First-principles data

* trigonal ZnCdS2 in P3m1: DFT (PBEsol) density ρ 4.588 g/cc, mean NN distance 2.372 angstrom, cell length a 3.935 angstrom, unit cell dimension c 6.528 angstrom, ⟨d_NN⟩ (S site, 4-fold coordination) 2.426 angstrom